First-principles data

crystal; symmetry; case; measured; theory; remark; result
HfPtSe2Te2; Cm; sheet, 1 layer; -; r²SCAN+D3(BJ)-ATM; -; formation enthalpy -0.7 eV per atom
KLiZnO2; C2/m; (110) surface, 9.4 Å film; -; PBEsol+U; doubtful: it includes the strain energy of another functional's geometry; surface formation energy 1.0 J m⁻²
Cu2Ge (copper germanide); P4/nmm; Cu_Ge (q = 0) defect, 24-atom cell; -; r²SCAN; -; "average outward movement of the atoms coordinating the defect site -0.025 angstrom; largest host-atom relaxation distance 0.080 angstrom"
ordered Sn0.8Ge0.2Te; I4; -; -; rMGGAC; -; theoretical energy band gap 0.6 eV
tungsten(VI) oxide; P4/nmm; Te_W defect, 1 in 8; -; r²SCAN+rVV10; doubtful: it includes the strain energy of another functional's geometry; ΔE_sub 5.4 eV
ScAlGe (scandium aluminum germanide); Cmcm; (0 1 0)-oriented surface, 4.9 Å film; -; HSE; -; work function 3.4 eV
Ba5O2Sb2; C2/m; -; -; MACE-MPA-0 (machine-learned potential); -; θD from the mean sound velocity 169.8 K
Cu3GeO4 (0 1 0); Pmn2_1; 10.9 Å film; -; r²SCAN; -; work function 5.0 eV
K2HfH6; P-62m; -; -; GGA-PBEsol; -; "elastic constant C33 124.3 GPa; elastic constant C44 19.07 GPa; ν (Hill average) 0.240; polycrystalline longitudinal elastic wave velocity vl 4.303 km s⁻¹; transverse elastic wave velocity in the polycrystal 2.517 km s⁻¹; θD from the mean sound velocity 360.5 K"
Al3AsGa2Sb4; P1; Te_Sb defect (site 2 of 4), 1 in 12; -; HSE; -; "theoretical largest Eg near the Fermi energy 0.917 eV; theoretical occupied-unoccupied gap 0.000 eV"
Ni2SnSb (nickel tin antimonide); P-6m2; -; -; OFR2; -; "density of states N(E) averaged over approximately EF ± 0.2 eV 0.504 states/eV per atom; average band velocity magnitude at EF 6.420 10⁵ m/s"
Heusler Co2MnGa; Fm-3m; Mo substituting for Co, 1 in 16; -; r²SCAN+rVV10; doubtful; "density of states N(E) averaged over approximately EF ± 0.4 eV 0.798 states/eV per atom; near-EF spin polarization -0.19 %; total spin magnetic moment of the cell 33.92 Bohr magnetons; maximum site-projected spin moment 3.038 Bohr magnetons"
FeZnSn2O6; R3; Ga substituting for Fe, 1 in 4; -; GGA-PBEsol; -; ΔE_sub -1.3 eV
Cd3S2Te (1 0 0); Imm2; 8.5 Å film; -; EV93; -; CBM depth below vacuum 3.5 eV
HfPt3Se8 (hafnium platinum selenide); C2/m; -; -; HSE12s+SOC; -; theoretical energy band gap 0.7 eV
Sr3LaNi8 intermetallic; R3m; -; -; r²SCAN; -; "ρ 7.307 g/cm^3; mean NN distance 2.724 angstrom; lattice constant a 5.196 angstrom; c-axis length 25.41 angstrom; average nearest-neighbor distance around Sr (CN = 16) 3.082 angstrom"
Fe4IrAl5 intermetallic; -; (110) film, about 8 Å thick; -; GGA-PBEsol; -; net magnetic moment μ 0.5 Bohr magnetons per atom
TiNiC (titanium nickel carbide); P-62m; V_C (q = 0) defect (next to 3 Ni and 6 Ti), 27-atom cell, from the pure elements; -; r²SCAN; -; E_form 2.6 eV
molybdenum phosphide; P6_3/mmc; Mo_P (q = 0) defect, under +1% of biaxial strain in the (0001) plane, 36-atom cell; -; GGA-PBEsol; -; density of states N(E) averaged over approximately EF ± 0.4 eV 0.463 states/eV per atom
CaGeO6Se (11-20); P312; 9.8 Å film; -; HSE; -; ionization potential (IP) 8.4 eV
Ba3Mg2 intermetallic; P4/mmm; (1 0 1)-oriented surface, 12.6 Å film; -; HSE03; doubtful: it includes the strain energy of another functional's geometry; surface formation energy 0.4 J m⁻²
GeOZr3 (1 1 0); Cmcm; 6.7 Å film; -; HSE; doubtful: it includes the strain energy of another functional's geometry; surface formation energy 1.9 J m⁻²
MgSc2CSn; P2/m; Cd substituting for Mg, 1 in 6; -; GGA-PBEsol; -; density of states N(E) averaged over approximately EF ± 0.4 eV 0.229 states/eV per atom
ordered Mg0.25Zn0.75O (0 1 0); Cmcm; 7.8 Å film; -; HSE12s; doubtful: it includes the strain energy of another functional's geometry; surface formation energy 2.9 J m⁻²
GaIn7Se5Te3; P3m1; -; -; M08-SO; -; "theoretical largest Eg near the Fermi energy 1.926 eV; theoretical occupied-unoccupied gap 1.926 eV"
Ni2Ga2Al intermetallic; -; (11-20) film, about 8 Å thick (on the ordered crystal's own axes); -; LDA; -; density of states N(E) averaged over approximately EF ± 0.2 eV 0.427 states/eV per atom
Pt3Au2 intermetallic; P-3m1; Ag_Au defect, 1 in 14; -; r²SCAN+SOC; doubtful: it includes the strain energy of another functional's geometry; ΔE_sub -0.3 eV
Mg2Sc6CO; Fm-3m; Zn substituting for Mg, 1 in 6; -; GGA-PBEsol; -; density of states N(E) averaged over approximately EF ± 0.4 eV 0.923 states/eV per atom
SnN2; Pa-3; -; -; HSE; -; theoretical energy band gap 2.4 eV
Bi2PbSnO6 (bismuth lead tin oxide); R3; -; -; GGA-PBEsol; doubtful: the cell is unstable against strain in DFT; "polycrystalline shear modulus in the Voigt-Reuss-Hill approximation 9.68 GPa; Hill Young's modulus EH 27.98 GPa; elastic constant C11 146.7 GPa; elastic constant C12 132.3 GPa; elastic constant C13 64.90 GPa; elastic constant C33 70.50 GPa"
zircon-type yttrium orthovanadate; -; Pb_V defect, 1 in 6; undoped YVO4 (I41/amd): band gap 3.8 eV; HSE; doubtful; "theoretical largest Eg near the Fermi energy 3.882 eV; total spin magnetic moment of the cell 1 Bohr magnetons; maximum site-projected spin moment 0.200 Bohr magnetons"
CaInN (calcium indium nitride); P4/nmm; -; -; GGA-PBEsol; -; density of states N(E) averaged over approximately EF ± 0.2 eV 0.124 states/eV per atom